DFT results

At the B3LYP-D4/C-PCM level, Ga–P bond cleavage in Ga(OH)2(H2O)-PH2 (a cluster model of GaP) by HF2⁻ in aqueous solution (microsolvated by 3 extra waters, 1 mol/L etchant, metal binds the entering ligand first) (remark: this method missed its lab check; the metal has fewer neighbors than in many solids, so may react far more easily than its film; the metal may hold too few waters; ωB97M-V's barriers on metals are below measured ones) shows a Gibbs energy rise at 25 °C (between the two points that set ωB97M-V's barrier) of 66.6 kJ/mol. According to B3LYP-D4/C-PCM, Ga(OH)2(H2O)–NHGa(OH)2(H2O) + H2O (aqueous Ga–N cleavage assisted by NH3, GaN cluster model) (3 additional explicit water molecules, 1 M etchant, hydrolysis) (remark: this method missed its lab check; the metal has fewer neighbors than in many solids, so may react far more easily than its film; the metal may hold too few waters; ωB97M-V's barriers on metals are below measured ones; forms with a further bridge, which can be much lower, were left out) has a Gibbs energy rise at 25 °C (between the two points that set ωB97M-V's barrier) of 73.0 kJ/mol. At the B3LYP-D4/C-PCM level, the aqueous cleavage of the B-N bond of B(OH)2-NHB(NH2)2 (a cluster model of boron nitride) by water (helped by H3PO4) (3 added explicit waters, c(etchant) = 1 mol/L, along the associative path) (remark: this method missed its lab check) shows a Gibbs energy rise at 25 °C (between the two points that set ωB97M-V's barrier) of 50.3 kJ/mol. At the B3LYP-D4/C-PCM level, the aqueous oxidation of the Si-H bond of SiH2F-H by HO2⁻ (3 further explicit waters, etchant at 1 mol/L, multistep oxidation) (remark: this method missed its lab check) shows a Gibbs energy rise at 25 °C (between the two points that set ωB97M-V's barrier) of 54.2 kJ/mol. According to B3LYP-D4/C-PCM, the aqueous cleavage of the Ge-Ge bond of GeH2(GeH3)-GeH3 (a cluster model of germanium) by water (helped by ethylenediamine) (1 M etchant, +3 explicit H2O, direct reaction, no adduct formed) (remark: this method missed its lab check; ωB97M-V's barriers for Ge and SiGe are far above those from measured etch rates) has a Gibbs energy rise at 25 °C (between the two points that set ωB97M-V's barrier) of 122.4 kJ/mol. At the B3LYP-D4/C-PCM level, the aqueous cleavage of the Si-N bond of Si(NH2)2(OH)-NHSiH3 (a cluster model of silicon nitride) by acetic acid (3 added explicit waters, c(etchant) = 1 mol/L, along the associative path) (remark: this method missed its lab check; probably overstates the barrier, as another protonated group would leave first; ωB97M-V's Si-N barriers are far below those from measured etch rates) shows a Gibbs energy rise at 25 °C (between the two points that set ωB97M-V's barrier) of 68.3 kJ/mol. At the B3LYP-D4/C-PCM level, the aqueous cleavage of the Ga-N bond of Ga(OH)2(H2O)-NHGa(OH)2(H2O) (a cluster model of GaN) by acetic acid (3 further explicit waters, etchant at 1 mol/L, a path on which the metal first binds the new group) (remark: this method missed its lab check; the metal has fewer neighbors than in many solids, so may react far more easily than its film; the metal may hold too few waters; ωB97M-V's barriers on metals are below measured ones; forms with a further bridge, which can be much lower, were left out) shows a Gibbs energy rise at 25 °C (between the two points that set ωB97M-V's barrier) of 44.4 kJ/mol. At the B3LYP-D4/C-PCM level, the aqueous reaction SiF3-OH + H3O⁺ (acid hydrolysis of the Si-O bond) (3 added explicit waters, c(etchant) = 1 mol/L, along the associative path) (remark: this method missed its lab check; probably too high, as the hydronium must stay beside the bond) shows a Gibbs energy rise at 25 °C (between the two points that set ωB97M-V's barrier) of 61.4 kJ/mol. According to B3LYP-D4/C-PCM, HF2⁻ attack on GeH(SiH3)(OH)–H (molecular model of SiGe) in water with rupture of the Ge–H bond (3 added explicit waters, c(etchant) = 1 mol/L, along the associative path) (remark: this method missed its lab check; ωB97M-V's barriers for Ge and SiGe are far above those from measured etch rates) has a Gibbs energy rise at 25 °C (between the two points that set ωB97M-V's barrier) of 122.0 kJ/mol. At the B3LYP-D4/C-PCM level, the aqueous cleavage of the Si-C bond of Si(OH)3-CH2SiH3 (a cluster model of SiC or SiCO) by water (helped by NH3) (3 further explicit waters, etchant at 1 mol/L, associative path) (remark: this method missed its lab check) shows a Gibbs energy rise at 25 °C (between the two points that set ωB97M-V's barrier) of 149.2 kJ/mol. According to B3LYP-D4/C-PCM, cleavage of the Hf–O bond by the oxygen atom of NH2OH in a Hf(OH)3-OHf(OH)3 cluster representing HfO2 in water (microsolvated by 3 extra waters, 1 mol/L etchant, metal binds the entering ligand first) (remark: this method missed its lab check; the metal has fewer neighbors than in many solids, so may react far more easily than its film; the metal may hold too few waters; ωB97M-V's barriers on metals are below measured ones; forms with a further bridge, which can be much lower, were left out) has a Gibbs energy rise at 25 °C (between the two points that set ωB97M-V's barrier) of 49.4 kJ/mol. At the B3LYP-D4/C-PCM level, Sn–N bond scission in Sn(OH)3-NHSn(OH)3 (oxidized Sn nitride surface cluster) by aqueous HF in the presence of H3O⁺ (3 additional explicit water molecules, 1 M preassociated etchant, incoming ligand binds to the metal first) (remark: this method missed its lab check; the metal has fewer neighbors than in many solids, so may react far more easily than its film; the metal may hold too few waters; ωB97M-V's barriers on metals are below measured ones; forms with a further bridge, which can be much lower, were left out) shows a Gibbs energy rise at 25 °C (between the two points that set ωB97M-V's barrier) of 71.8 kJ/mol. According to B3LYP-D4/C-PCM, the aqueous cleavage of the Si-O bond of SiF3-OSO2OH (a cluster model of SiO2 in sulfuric acid) by water (associative reaction in pure water with 3 more waters included explicitly) (remark: this method missed its lab check) has a Gibbs energy rise at 25 °C (between the two points that set ωB97M-V's barrier) of 15.3 kJ/mol. According to B3LYP-D4/C-PCM, the aqueous cleavage of the Zn-O bond of Zn(OH)(H2O)2-OGa(OH)2(H2O) (a cluster model of an oxide of In, Ga, Zn or Sn, such as IGZO or ITO) by water (+3 explicit H2O, pure H2O, hydrolysis) (remark: this method missed its lab check; the metal has fewer neighbors than in many solids, so may react far more easily than its film; the metal may hold too few waters; ωB97M-V's barriers on metals are below measured ones; forms with a further bridge, which can be much lower, were left out) has a Gibbs energy rise at 25 °C (between the two points that set ωB97M-V's barrier) of 38.4 kJ/mol. At the B3LYP-D4/C-PCM level, the aqueous cleavage of the Si-Si bond of SiH2(OH)-SiF3 (a cluster model of silicon) by OH⁻ (3 further explicit waters, etchant at 1 mol/L, associative path) (remark: this method missed its lab check) shows a Gibbs energy rise at 25 °C (between the two points that set ωB97M-V's barrier) of 62.9 kJ/mol. According to B3LYP-D4/C-PCM, H2O2-mediated Ge–O bond scission in the GeO2 model cluster Ge(OH)2F-OGe(OH)3 in water without cleavage of the etchant's O–O bond (3 added explicit waters, c(etchant) = 1 mol/L, along the associative path) (remark: this method missed its lab check) has a Gibbs energy rise at 25 °C (between the two points that set ωB97M-V's barrier) of 27.1 kJ/mol. At the B3LYP-D4/C-PCM level, the aqueous cleavage of the Si-O bond of SiH(SiH3)2-OH (a cluster model of silicon) by HF with H3O⁺ (extra explicit H2O: 3, etchant: 1 mol/L, preassociated, mechanism: associative) (remark: this method missed its lab check) shows a Gibbs energy rise at 25 °C (between the two points that set ωB97M-V's barrier) of 48.4 kJ/mol. According to B3LYP-D4/C-PCM, the breaking of the silicon-silicon bond in Si(SiH3)(OH)F-SiH3 (a molecular model of silicon) by liquid water (associative reaction in pure water with 3 more waters included explicitly) (remark: this method missed its lab check) has a Gibbs energy rise at 25 °C (between the two points that set ωB97M-V's barrier) of 92.1 kJ/mol. At the B3LYP-D4/C-PCM level, the reaction [Al(OH)3–OSi(OH)3]⁻(aq) + HF(aq) (Al–O cleavage, Al silicate cluster model) (microsolvated by 3 extra waters, 1 mol/L etchant, metal binds the entering ligand first) (remark: this method missed its lab check; the metal has fewer neighbors than in many solids, so may react far more easily than its film; the metal may hold too few waters; ωB97M-V's barriers on metals are below measured ones; forms with a further bridge, which can be much lower, were left out) shows a Gibbs energy rise at 25 °C (between the two points that set ωB97M-V's barrier) of 67.9 kJ/mol. At the B3LYP-D4/C-PCM level, the aqueous cleavage of the Nb-N bond of NbO(OH)2-NHNbO(OH)2 (a cluster model of the oxidised surface of a nitride of Nb) by HF (3 further explicit waters, etchant at 1 mol/L, a path on which the metal first binds the new group) (remark: this method missed its lab check; the metal has fewer neighbors than in many solids, so may react far more easily than its film; the metal may hold too few waters; ωB97M-V's barriers on metals are below measured ones; forms with a further bridge, which can be much lower, were left out) shows a Gibbs energy rise at 25 °C (between the two points that set ωB97M-V's barrier) of 33.7 kJ/mol. According to B3LYP-D4/C-PCM, the aqueous-phase reaction of F⁻ with SiH2(OH)-SiH2OH (Si cluster model) that breaks the Si-Si bond (3 added explicit waters, c(etchant) = 1 mol/L, along the associative path) (remark: this method missed its lab check) has a Gibbs energy rise at 25 °C (between the two points that set ωB97M-V's barrier) of 82.5 kJ/mol. At the B3LYP-D4/C-PCM level, the aqueous cleavage of the In-O bond of In(OH)2(H2O)-OSn(OH)3 (a cluster model of an oxide of In, Ga, Zn or Sn, such as IGZO or ITO) by HF with H3O⁺ (3 additional explicit water molecules, 1 M preassociated etchant, incoming ligand binds to the metal first) (remark: this method missed its lab check; the metal has fewer neighbors than in many solids, so may react far more easily than its film; the metal may hold too few waters; ωB97M-V's barriers on metals are below measured ones; forms with a further bridge, which can be much lower, were left out) shows a Gibbs energy rise at 25 °C (between the two points that set ωB97M-V's barrier) of 52.0 kJ/mol. At the B3LYP-D4/C-PCM level, SiF3–OSi(OH)3 + H2O (aqueous Si–O cleavage assisted by HF, SiO2 cluster model) (3 added explicit waters, c(etchant) = 1 mol/L, along the associative path) (remark: this method missed its lab check) shows a Gibbs energy rise at 25 °C (between the two points that set ωB97M-V's barrier) of 51.9 kJ/mol. At the B3LYP-D4/C-PCM level, the aqueous cleavage of the Ge-Cl bond of Ge(OH)3-Cl by H2O2 (keeping its O-O bond) (3 further explicit waters, etchant at 1 mol/L, associative path) (remark: this method missed its lab check) shows a Gibbs energy rise at 25 °C (between the two points that set ωB97M-V's barrier) of 45.6 kJ/mol.